Calculations on the point defect Al_Ga (site 3 of 3) in a sheet of ordered In₀.₂₅Ga₀.₇₅Se (1 of 12 replaced) with PBEsol+D3(BJ) yield a valence band maximum below the vacuum level of 5.86 eV.

Calculations on the (100) surface of InGa4Sb5 (I-4) (14.7 Å film) with r²SCAN yield a valence band maximum below the vacuum level of 4.86 eV.

Calculations on the (100) surface of LaTiAlGe2 (I-4m2) (4.1 Å film) with LDA yield a valence band maximum below the vacuum level of 4.62 eV.

Calculations on the (010) surface of In2GaSb3 (Imm2) (6.8 Å film) with LDA yield a valence band maximum below the vacuum level of 4.63 eV.

With PBEsol, we obtain for the AgTl₂CrCl₆(0 1 0) surface (C2/m, No. 12) (thickness t = 6.9 Å) a valence band maximum below the vacuum level of 6.09 eV.

Calculations on the AgZnVO₄(1 0 0) surface (I4̄, No. 82) (thickness t = 12.6 Å) with mBEEF yield a valence band maximum below the vacuum level of 7.31 eV.

Calculations on the ordered CdSe₀.₅Te₀.₅(1 0 0) surface (P4/nmm, No. 129) (thickness t = 4.2 Å) with SCAN+rVV10 yield a valence band maximum below the vacuum level of 4.95 eV.

Calculations on the (10-11) surface of CaHfO3 (R-3) (9.1 Å film) with HSEsol yield a valence band maximum below the vacuum level of 6.17 eV.

Calculations on the (100) surface of Li2TlAsS4 (I-42m) (9.9 Å film) with HSE12+SOC yield a valence band maximum below the vacuum level of 6.74 eV.

With PBEsol, we obtain for the InAl₂NAs₂(0 1 0) surface (Cm, No. 8) (thickness t = 3.7 Å) a valence band maximum below the vacuum level of 5.61 eV.

Calculations on the manganese mononitride(1 1 0) surface (I4/m, No. 87) (thickness t = 15.8 Å) with HSE12 yield a valence band maximum below the vacuum level of 5.96 eV.

With HISS, we obtain for the neutral point defect v_I in a sheet of Mg₂MnI₆ (36-atom supercell) a valence band maximum below the vacuum level of 3.19 eV.

With r2SCAN+D3(BJ)-ATM, we obtain for the NaYSSe(112̄0) surface (R3m, No. 160) (thickness t = 6.0 Å) a valence band maximum below the vacuum level of 4.66 eV.

Calculations on the CsPdBr₃(1 1 0) surface (C2/c, No. 15) (thickness t = 6.3 Å) with r²SCAN yield a valence band maximum below the vacuum level of 5.22 eV.

With HISS, we obtain for the (11-20) surface of Ga2BP3 (P3m1) (3.6 Å film) a valence band maximum below the vacuum level of 6.46 eV.

With r2SCAN+SOC, we obtain for the KTlCl₂(112̄0) surface (R3m, No. 160) (thickness t = 4.3 Å) a valence band maximum below the vacuum level of 5.87 eV.

Calculations on the ordered MgSe₀.₅Te₀.₅(1 1 0) surface (I4̄2d, No. 122) (thickness t = 8.8 Å) with r2SCAN+D4 yield a valence band maximum below the vacuum level of 6.17 eV.

Calculations on a sheet of TiSn3S3Se5 (Pm) (1 layer) with HSE06+D3 (remark: doubtful) yield a valence band maximum below the vacuum level of 6.63 eV.

Calculations on the ordered In₀.₄Al₀.₆P₀.₆Sb₀.₄(112̄0) surface (R3m, No. 160) (thickness t = 4.2 Å) with PBEsol yield a valence band maximum below the vacuum level of 5.40 eV.

With LDA, we obtain for the pyrite-type lead dioxide(0 0 1) surface (Pa3̄, No. 205) (thickness t = 10.8 Å) a valence band maximum below the vacuum level of 7.85 eV.

Calculations on the CsKPdH₂(1 1 0) surface (I4mm, No. 107) (thickness t = 9.0 Å) with PBEsol yield a valence band maximum below the vacuum level of 3.13 eV.

With r2SCAN+rVV10, we obtain for a two-dimensional structure of ordered Sn₀.₆₂₅Ge₀.₃₇₅O (Pmm2, No. 25) (thickness of 2 layers) (remark: doubtful) a valence band maximum below the vacuum level of 4.57 eV.

With optB88-vdW, we obtain for the In₂GaP₂Sb(0 1 0) surface (Cm, No. 8) (thickness t = 4.2 Å) a valence band maximum below the vacuum level of 5.35 eV.

Calculations on the SrCa₅O₆(0 1 0) surface (C2/m, No. 12) (thickness t = 15.4 Å) with SOGGA yield a valence band maximum below the vacuum level of 3.66 eV.